Computed values

We ran DFT-PBEsol on cubic MgHfIrAl (F$\bar{4}$3m) and found that its minimum optical phonon frequency ω$_{min}$ at the Γ point (imaginary modes negative) is 114.3 1/cm.

When rhombohedral VMo$_2$CrO$_6$ (R3) is calculated with DFT-r2SCAN (remark: doubtful: the cells may be in different spin or electronic states, so their differences needn't come from the stated change), the minimum optical phonon frequency ω$_{min}$ at the Γ point (imaginary modes negative) is 160.1 1/cm.

When monoclinic Ag$_4$SiGeS$_6$ (Cm) is calculated with MACE-MPA-0 (machine-learned potential), the minimum optical phonon frequency ω$_{min}$ at the Γ point (imaginary modes negative) is 21.70 1/cm.

We ran r²SCAN+D3(BJ)-ATM on monoclinic Ba$_4$P$_2$ClBr (P2/m) and found that its minimum optical phonon frequency ω$_{min}$ at the Γ point (imaginary modes negative) is 52.35 1/cm, its average electronic part of the relative permittivity is 5.074 and its polarization-averaged long-wavelength refractive index is 2.253.